Computed values

Formula; Space group; System; measured; Method; Remark; Result
27R-SiC; R3m; -; SiC (cubic, F-43m): smallest direct gap = 6.0 eV (300 K); DFT-HSE06; -; calculated minimum direct band gap 4.205 eV
Mg2KGaS4; I-42m, #121; -; -; DFT-HSE06; -; E_f -1.3 eV atom⁻¹
BaHfP2; R-3m, #166; -; -; DFT-HSE06; doubtful: it includes the strain energy of another functional's geometry; E_f -1.3 eV atom⁻¹
MgCd3SSe3; R3m; +2% biaxial strain in the (0001) plane; -; DFT-HSE06; -; lowest q = 0 optical phonon frequency ν_opt (minus sign if imaginary) 32.21 cm⁻¹
half-Heusler NbIrSn; -; -; -; DFT-PBEsol; without LO-TO splitting; highest Γ-point phonon frequency 197 cm⁻¹
Mn4Fe2AlPb; I4/mmm; -; -; DFT-r2SCAN; -; net magnetic moment μ 2.4 μB per atom
Cu2InGaS4; I-4, #82; +0.75% uniaxial strain along [110]; -; DFT-PBEsol; -; calculated bandgap 0.4 eV
KGaSe2; C2/c, #15; +2.4% biaxial strain in the (001) plane, other dimensions held; -; r2SCANh; -; calculated bandgap 3.5 eV